DFT results

CoGeTe (space group Pbca)
functional: r²SCAN
theoretical band gap: 0.2 eV
measured: band gap = 0.6 eV (orthorhombic, approximate)

La2YAlO6 (space group Cmc21)
functional: HSE06
theoretical band gap: 5.6 eV

MgScReN₄ (space group Pnma)
functional: HSE06
theoretical band gap: 3.1 eV

NaGaH₃ (space group P2₁/c)
functional: HSE06
theoretical band gap: 4.0 eV

TlAgMgCdSe₄ (space group P222₁)
functional: r²SCAN
theoretical band gap: 0.4 eV

Al₄Ge₃O₁₂ (space group C2/c)
functional: HSE06
theoretical band gap: 5.5 eV

La₂WO₆ (space group Ccce)
functional: HSE06
theoretical band gap: 4.6 eV

LiAlSn2F12 (space group P-1)
functional: DD-r2SCANH with spin-orbit coupling
theoretical band gap: 11.0 eV

Ra₃Ge₂Si₂Se (space group Pnma)
functional: HSE06
theoretical band gap: 1.8 eV

CaHf₈O₁₇ (space group R3)
functional: HSE06
theoretical band gap: 6.2 eV

Ca2Ge3O8 (space group C2/m)
functional: HSE06
theoretical band gap: 5.1 eV

Bi₃Sb₂I₂F₁₃ (space group Cc)
functional: G0W0 with spin-orbit coupling
theoretical band gap: 3.6 eV

SrCuZnGaS₄ (space group P3₁)
functional: r²SCAN
theoretical band gap: 1.9 eV

NaBeSb (space group P6₃/mmc)
functional: G0W0 with spin-orbit coupling
theoretical band gap: 1.6 eV

ZrTiNbN₄ (space group P2/m)
functional: r²SCAN
theoretical band gap: 0.0 eV

CsBa2CaGe4 (space group Pmmn)
functional: r²SCAN
theoretical band gap: 0.0 eV

VPtAl (space group F4̄3m)
functional: HSE06
theoretical band gap: 0.8 eV

BaLaHOF₂ (space group P4/nmm)
functional: HSE06
theoretical band gap: 3.5 eV

Tl₂InAlP₄ (space group I4̄)
functional: r²SCAN
theoretical band gap: 0.7 eV

ZnBeO₂ (space group Pca2₁)
functional: G0W0 with spin-orbit coupling
theoretical band gap: 5.6 eV

SrO₂ (space group C2/c)
functional: r²SCAN
theoretical band gap: 3.6 eV

KY2PTe2 (space group P-3m1)
functional: HSE06
theoretical band gap: 0.8 eV

SiAs₂O₅ (space group P2₁)
functional: HSEsol
theoretical band gap: 5.3 eV

SrCaAl4Te8 (space group P422)
functional: r2SCAN+rVV10
theoretical band gap: 1.8 eV

CsScSe₂ (space group P6₃/mmc)
functional: HSE06
theoretical band gap: 2.3 eV

RuIr4Pd2Hg2CdGa6 (space group Pmm2)
functional: r²SCAN
theoretical band gap: 0.0 eV

K₈Ag₈Mg₈HfSn₇O₃₂ (space group P1)
functional: HSE06
theoretical band gap: 2.9 eV

NdAsO₄ (space group P2₁/c)
functional: PBE0
remark: 4f levels left out
theoretical band gap: 7.0 eV

Ag₂Hg₂PdF₁₈ (space group P3̄)
functional: r²SCAN
theoretical band gap: 1.5 eV

Sc₂Zr₅O₁₃ (space group R3)
functional: HSE06
theoretical band gap: 5.6 eV

Bi₁₅CuTi₁₅MoO₅₆ (space group C2)
functional: HSE06
theoretical band gap: 1.3 eV

Tm₃AlO₆ (space group R3̄)
functional: HSE06
remark: 4f levels left out
theoretical band gap: 6.3 eV